[r2SCAN+SOC] W₃Au (Pm-3n), -1.6% uniaxial deformation along [111]: uniaxial stress, positive in tension = -1.305 GPa
[GGA-PBEsol] BaCr2O5 (Pmmn), +4.5% uniaxial strain along [001], other dimensions held: uniaxial stress, positive in tension = 2.674 GPa
[GGA-PBEsol] Pd6NiBi (P4/mmm), +2% uniaxial strain along [001]: uniaxial stress, positive in tension = 1.181 GPa
[r2SCAN meta-GGA] La2Pd4GaAl3 (P-4m2), -3.6% uniaxial strain along [001]: uniaxial stress, positive in tension = -2.319 GPa
[r2SCAN+D3(BJ)] C₁₀H₁₈Br₂N₄S₂Sn (P-1), +1.2% uniaxial deformation along [010]: uniaxial stress, positive in tension = 0.197 GPa
[r2SCAN meta-GGA] MnRhCoGe (F-43m), under uniaxial strain of +2% in the [111] direction, other dimensions fixed: uniaxial stress, positive in tension = 6.125 GPa
[GGA-PBEsol] K₂PbCd₂Te₄ (C2/m), +2% uniaxial deformation along [100]: uniaxial stress, positive in tension = 0.761 GPa
[r2SCAN meta-GGA] HfScIr₂ (P4₂/mmc), +2.4% uniaxial deformation along [100]: uniaxial stress, positive in tension = 0.111 GPa
[PBEsol+D3] POI₃ (Pmn2₁), +1% uniaxial deformation along [001] (remark: doubtful: it relaxed to a cell whose proportions differ from the given one's by over 8%): uniaxial stress, positive in tension = 0.098 GPa
[PET-OMat-S (machine-learned potential)] Ba₂IrNiZn₆ (R-3m), under uniaxial strain of +2% in the [1-100] direction, other dimensions fixed: uniaxial stress, positive in tension = 1.696 GPa
[r2SCAN meta-GGA] Lu3ScSb4 (Pm-3m), -3% uniaxial strain along [111]: uniaxial stress, positive in tension = -1.949 GPa
[SCAN] Mn2C (Pnnm), +1.6% uniaxial strain along [010] (remark: doubtful): uniaxial stress, positive in tension = 3.197 GPa